DFT results

Calculations on substitutional Bi on the Si site at the (111) intrinsic stacking fault in SiC (F4̄3m) (defect charge of +1) with HSE06 on r2SCAN geometries (VASP) (remark: not checked against measurements; uncertain by about 0.01 eV from the potential step across the fault) yield a dopant segregation energy at the site closest to the fault plane, taken from the side of the polar fault with the lower dopant energy, negative values meaning segregation is favored of 0.122 eV and a dopant segregation energy at the most favorable site near the fault, taken from the side of the polar fault with the lower dopant energy, negative values meaning segregation is favored of 0.060 eV.
Calculations on a single Zn-for-Co substitution 3.0 Å under the mixed Co–Si termination of CoSi(100) with rev-vdW-DF2 (remark: this method missed its lab check on pure metals) yield a segregation energy E_seg with respect to the same type of site at a depth of 4.3 Å (negative if this site is favoured) of -0.32 eV.
Calculations on the S_Si defect 1.4 Å beneath the Si-terminated MnP-type RhSi(011) surface (sulfur atom shifts off its nominal site on relaxing, crystal axes b < a < c) with RPBE on rescaled rev-vdW-DF2 geometries (remark: the same calculation in rev-vdW-DF2 missed its lab check on pure metals; reference state: run without spin, though it may be magnetic) yield a segregation energy E_seg with respect to the same type of site at a depth of 4.2 Å (negative if this site is favoured) of -0.62 eV.
With HSE06 on r2SCAN geometries (VASP), we obtain for P on Ge's site at the coherent twin boundary on (111) in Ge (Fd-3m) (charge 0, with its carrier, as in a heavily doped crystal) (remark: not checked against measurements; the cell has little or no gap) an E_seg at the site nearest the fault plane, negative for binding of -0.031 eV and a ΔE_seg (most favorable site near the fault, negative = segregation favored) of -0.037 eV.
Calculations on nickel on a tungsten site at a coherent twin boundary (CTB) on (112) in W (Im3̄m) with PBEsol on r2SCAN geometries (remark: not checked against measurements) yield an E_seg at the site nearest the fault plane, negative for binding of -0.125 eV and a ΔE_seg (most favorable site near the fault, negative = segregation favored) of -0.585 eV.
With r2SCAN+rVV10 on rescaled rev-vdW-DF2 geometries, we obtain for Ti in place of one Si atom 0.4 Å below the Sc-terminated ScSi(010) surface (axes c < a < b) (remark: the same calculation in rev-vdW-DF2 missed its lab check on pure metals; magnetic, but relaxed without spin; reference state: run without spin, though it may be magnetic) a segregation energy E_seg with respect to the same type of site at a depth of 5.4 Å (negative if this site is favoured) of -0.25 eV.
Calculations on beryllium on a niobium site at a coherent twin boundary (CTB) on (112) in Nb (Im3̄m) (after shear displacement parallel to the boundary plane, starting from the ideal structure) with PBEsol on r2SCAN geometries (remark: not checked against measurements; the reference site may not be converged) yield an E_seg at the site nearest the fault plane, negative for binding of -0.120 eV.
Calculations on S substituting for one Cu atom at a depth of 1.0 Å in Al-terminated θ-CuAl₂(001) (S moves off-site on relaxation) with BEEF-vdW on rescaled rev-vdW-DF2 geometries (remark: the same calculation in rev-vdW-DF2 missed its lab check on pure metals; reference state: a host atom moved far off its site) yield a segregation energy E_seg with respect to the same type of site at a depth of 3.5 Å (negative if this site is favoured) of -2.43 eV.
Calculations on Mg on Ru's site at the coherent twin boundary on (10-11) in Ru (P63/mmc) with RPBE on r2SCAN geometries (remark: not checked against measurements) yield a segregation energy at the smaller site in the fault plane (negative = bound) of -0.126 eV and a ΔE_seg (most favorable site near the fault, negative = segregation favored) of -0.199 eV.
With BEEF-vdW on rescaled rev-vdW-DF2 geometries, we obtain for aluminum replacing one titanium atom 1.3 Å below the silicon-terminated (021) face of C49-TiSi₂ (axes a < c < b, Al relaxes off the site) (remark: the same calculation in rev-vdW-DF2 missed its lab check on pure metals; the real surface would probably be partly covered by its own adatoms; reference state: metastable, as a structure with a displaced host atom lies lower) a segregation energy E_seg with respect to the same type of site at a depth of 4.5 Å (negative if this site is favoured) of -1.12 eV.
With RPBE on r2SCAN geometries, we obtain for aluminum on a copper site at a coherent twin boundary (CTB) on (111) in Cu (Fm3̄m) (remark: not checked against measurements) an E_seg at the site nearest the fault plane, negative for binding of -0.035 eV.
With PBEsol on r2SCAN geometries, we obtain for Nb on Mo's site at the top of the slip by 1/2[11-1] on (112) in Mo (Im-3m) (remark: not checked against measurements) an E_seg at the site nearest the fault plane, negative for binding of 0.039 eV.
With r²SCAN, we obtain for substitutional As on the Al site at the (111) intrinsic stacking fault in AlAs (F4̄3m) (defect charge of 0) (remark: not checked against measurements) an E_seg at the site nearest the fault plane, negative for binding of -0.143 eV and a change in fault energy per 1% of sites, estimated for a dilute random solid solution of -2.6 mJ/m².
With PBEsol on rescaled r2SCAN geometries (VASP), we obtain for zinc on an aluminum site at a coherent twin boundary (CTB) on (111) in Al (Fm3̄m) (remark: not checked against measurements) an E_seg at the site nearest the fault plane, negative for binding of 0.003 eV and a ΔE_seg (most favorable site near the fault, negative = segregation favored) of -0.007 eV.
With RPBE on r2SCAN geometries, we obtain for substitutional Pd on the W site at a stacking fault on the (110) plane in WSi₂ (I4/mmm) (R = 1/4[11̄1]) (remark: not checked against measurements) an E_seg at the site nearest the fault plane, negative for binding of 0.434 eV and a ΔE_seg (most favorable site near the fault, negative = segregation favored) of -0.254 eV.
Calculations on Ga on Al's site at the I2 stacking fault on (0001) in AlN (P63mc) (charge 0) with HSE06 on r2SCAN geometries (remark: not checked against measurements) yield an E_seg at the site nearest the fault plane, negative for binding of -0.077 eV.
Calculations on Li on Cd's site at the coherent twin boundary on (111) in CdTe (F-43m) (a rotation twin, charge -1) with r²SCAN (remark: not checked against measurements) yield a dopant segregation energy at the site closest to the fault plane, taken from the side of the polar fault with the lower dopant energy, negative values meaning segregation is favored of 0.003 eV and a dopant segregation energy at the most favorable site near the fault, taken from the side of the polar fault with the lower dopant energy, negative values meaning segregation is favored of 0.000 eV.
Calculations on P vacancy at the (110) antiphase boundary in GaP (F4̄3m) (after a lateral shift from the ideal structure, charge state +1) with HSE06 on r2SCAN geometries (VASP) (remark: not checked against measurements; the reference site may not be converged) yield an E_seg at the site nearest the fault plane, negative for binding of -0.854 eV.
Calculations on Si on Hf's site at the I2 stacking fault on (0001) in Hf (P63/mmc) with RPBE on r2SCAN geometries (remark: not checked against measurements) yield an E_seg at the site nearest the fault plane, negative for binding of -0.291 eV.
Calculations on interstitial Na at the coherent twin boundary on (111) in ZnSe (F-43m) (a rotation twin, charge +1) with PBEsol on r2SCAN geometries (remark: not checked against measurements) yield a minimum segregation energy over sites in the planar fault, for the side of the polar fault on which the defect has the lower energy, negative if bound to the fault of -0.316 eV.
Calculations on iron on a gold site at a coherent twin boundary (CTB) on (111) in Au (Fm3̄m) with PBEsol on r2SCAN geometries (remark: not checked against measurements) yield an E_seg at the site nearest the fault plane, negative for binding of 0.064 eV and a ΔE_seg (most favorable site near the fault, negative = segregation favored) of 0.022 eV.
With rev-vdW-DF2, we obtain for a single In-for-Ir substitution 0.6 Å under the terminating Si plane of IrSi(011) (indium atom shifts off its nominal site on relaxing, crystal axes b < a < c) (remark: this method missed its lab check on pure metals; reference state: a whole plane shifted sideways, so it may depend on the slab's size) a segregation energy E_seg with respect to the same type of site at a depth of 3.5 Å (negative if this site is favoured) of -1.48 eV.
Calculations on V_Te at the (111) ISF in ZnTe (F4̄3m) (defect charge of 0) with r²SCAN (remark: not checked against measurements; a lower structure may be missing) yield an E_seg at the site nearest the fault plane, negative for binding of -0.007 eV.
With r²SCAN, we obtain for Si on Al's site at the top of the slip by [001] on (110) in RuAl (Pm-3m) (remark: not checked against measurements; this method probably overstates the magnetism; the straight path's top, though a path that relaxes sideways is lower) an E_seg at the site nearest the fault plane, negative for binding of -0.210 eV.
Calculations on V_Sb at the (111) ISF in InSb (F4̄3m) (defect charge of +1) with HSE06 on r2SCAN geometries (VASP) (remark: not checked against measurements; the reference site may not be converged; uncertain by about 0.005 eV from the potential step across the fault) yield a dopant segregation energy at the site closest to the fault plane, taken from the side of the polar fault with the lower dopant energy, negative values meaning segregation is favored of -0.051 eV.
Calculations on interstitial hydrogen at an intrinsic stacking fault on the (111) plane of AlP (F4̄3m) (defect charge of +1) with HSE06 on r2SCAN geometries (remark: not checked against measurements; the reference site may not be converged) yield a minimum segregation energy over sites in the planar fault, for the side of the polar fault on which the defect has the lower energy, negative if bound to the fault of -0.073 eV and a dopant segregation energy at the most favorable site near the fault, taken from the side of the polar fault with the lower dopant energy, negative values meaning segregation is favored of -0.088 eV.
Calculations on Ti_In at the (110) APB in InAs (F4̄3m) (after a lateral shift from the ideal structure, charge state +1) with HSE06 on r2SCAN geometries (remark: not checked against measurements; the reference site may not be converged) yield an E_seg at the site nearest the fault plane, negative for binding of 0.581 eV and a ΔE_seg (most favorable site near the fault, negative = segregation favored) of 0.034 eV.
With r2SCAN (VASP), we obtain for Bi_Si at the (111) extrinsic stacking fault in Si (Fd3̄m) (q = 0, including its carrier, as in heavily doped material) (remark: not checked against measurements) an E_seg at the site nearest the fault plane, negative for binding of -0.011 eV and a ΔE_seg (most favorable site near the fault, negative = segregation favored) of -0.042 eV.
With r2SCAN (VASP), we obtain for Sc on Ga's site at the antiphase boundary on (110) in GaSb (F-43m) (charge 0) (remark: not checked against measurements) an E_seg at the site nearest the fault plane, negative for binding of 0.542 eV and a ΔE_seg (most favorable site near the fault, negative = segregation favored) of -0.035 eV.
With HSE06 on r2SCAN geometries, we obtain for Fe substituting for In at an IDB*-type inversion domain boundary on (101̄0) in InN (P6₃mc) (defect charge of 0) (remark: not checked against measurements) an E_seg at the site nearest the fault plane, negative for binding of -0.066 eV and a ΔE_seg (most favorable site near the fault, negative = segregation favored) of -0.078 eV.
Calculations on bismuth on an arsenic site at a coherent twin boundary (CTB) on (111) in GaAs (F4̄3m) (rotation twin, q = 0) with PBEsol on rescaled r2SCAN geometries (VASP) (remark: not checked against measurements) yield an E_seg at the site nearest the fault plane, negative for binding of -0.025 eV.
With PBEsol on r2SCAN geometries, we obtain for substitutional Cr on the Ta site at the maximum of the generalized stacking fault energy (GSFE) curve for 1/2[11̄1] slip on the (110) plane in Ta (Im3̄m) (remark: not checked against measurements; this method finds another magnetic state) an E_seg at the site nearest the fault plane, negative for binding of 0.009 eV and a ΔE_seg (most favorable site near the fault, negative = segregation favored) of -0.024 eV.